Calculations on CaTiO3 (perovskite, 8 f.u.) with W-for-Ti substitution (×1) and Ca vacancy (×1) (0 K clamped monodomain response, lowest-energy atomic arrangement found, zero-stress geometry in P1, axes apc ≤ bpc ≤ cpc) with LDA (remark: the same calculation in r2SCAN+rVV10 missed its lab check; the perovskite cell's tilts and polarity may come from its cation order; the cell is polar, so this may be a frozen ferroelectric's response; r2SCAN+rVV10 overestimates undoped CaTiO3's permittivity) yield a lowest principal static permittivity of 120, a middle principal static permittivity of 129 and a highest principal static permittivity of 159.
With r2SCAN+rVV10 with PBEsol's Born charges and ε∞, we obtain for anatase-type TiO2 with Ti-site co-doping by 1 Er and 1 Ta per 16 formula units (most stable of the configurations tested, unstressed P1 structure, axes as in ideal anatase with a ≤ b, single-domain constant-strain values at 0 K) (remark: this method missed its lab check; the cell is polar, so this may be a frozen ferroelectric's response) a lowest principal static permittivity of 26.5, a middle principal static permittivity of 55.4 and a highest principal static permittivity of 63.1.
Calculations on a SrTiO3–SrHfO3 perovskite superlattice with (110) orientation (1 and 3 cation planes alternating, σ = 0, space group P21, pseudocubic a ≤ b, monodomain, T = 0 K, strain held fixed) with PBEsol (remark: not checked against measurements; the cell is polar, so this may be a frozen ferroelectric's response; omits the quantum motion that keeps real SrTiO3 non-polar) yield a lowest principal static permittivity of 28.8, a middle principal static permittivity of 35.9 and a highest principal static permittivity of 40.7.
Calculations on perovskite SrZrO3 with 1 Zr replaced by Si in a supercell of 8 formula units (monodomain R-3 crystal, stress-free lattice, a ≤ b ≤ c in the pseudocubic frame, fixed-strain values at 0 K) with r2SCAN+rVV10 with PBEsol's Born charges and ε∞ (remark: this method missed its lab check) yield a lowest principal static permittivity of 35.5, a middle principal static permittivity of 35.5 and a highest principal static permittivity of 63.7.
With LDA, we obtain for perovskite BaZrO3 with 1 Bi for Ba and 1 Na for Ba in 8 formula units (lowest arrangement found, stress-free, space group Pm, pseudocubic axes a ≤ b ≤ c, single domain at 0 K and fixed strain) (remark: the same calculation in r2SCAN+rVV10 missed its lab check; the cell is polar, so this may be a frozen ferroelectric's response) a lowest principal static permittivity of 40.5, a middle principal static permittivity of 42.1 and a highest principal static permittivity of 51.0.
Calculations on perovskite BaZrO3 with 2 Zr replaced by Sn in a supercell of 8 formula units (one quasi-random atomic arrangement, lattice vectors frozen at their stress-free values, symmetry P4/mmm, pseudo-cubic axes a, b, c from shortest to longest, one domain at 0 K) with r2SCAN+rVV10 with PBEsol's Born charges and ε∞ (remark: this method missed its lab check; its symmetry isn't settled) yield a lowest principal static permittivity of 34.8, a middle principal static permittivity of 34.8 and a highest principal static permittivity of 38.3.
With r2SCAN+rVV10 with PBEsol's Born charges and ε∞, we obtain for perovskite KTaO3 with 2 Ta replaced by Nb in a supercell of 8 formula units (one quasi-random cell, stress-free, space group Cm, pseudocubic axes a ≤ b ≤ c, single domain at 0 K and fixed strain) (remark: this method missed its lab check; functionals disagree over twofold along one direction; functionals disagree on how polar it is; the cell is polar, so this may be a frozen ferroelectric's response; the soft mode is very sensitive to the pseudopotentials) a lowest principal static permittivity of 146, a middle principal static permittivity of 230 and a highest principal static permittivity of 274.
Calculations on 16-formula-unit rock-salt MgO supercell with 2 Nb_Mg and 6 Li_Mg (lowest arrangement found, stress-free, space group Fmmm, pseudocubic axes a ≤ b ≤ c, single domain at 0 K and fixed strain) with LDA (remark: the same calculation in r2SCAN+rVV10 missed its lab check; r2SCAN+rVV10 misses the rise in permittivity seen in real (Be,Mg)O films) yield a lowest principal static permittivity of 13.7, a middle principal static permittivity of 14.4 and a highest principal static permittivity of 15.6.